First-principles data

Compound, Case, Theory, Remark, "Chlorine-indium distance in the transition-state geometry, for the bond that forms [Å]", "Titanium-fluorine distance in the transition-state geometry, for the bond that forms [Å]", Ti-Cl separation at the saddle point (bond broken in the reaction) [Å], F-In separation at the saddle point (bond broken in the reaction) [Å], Lower bound on the barrier's imaginary frequency along the reaction coordinate at the transition state [cm^-1]
fluorinated bixbyite In2O3(111) with 3.4 F/nm², "ligand transfer F* + TiCl4 → Cl* + TiFCl3, which hands Cl to a top In atom (originally bonded to 3 O and 3 F), 1.78 nm² supercell", r2SCAN+rVV10, the saddle may be that of another motion, 3.80, 1.97, 2.36, 3.31, 24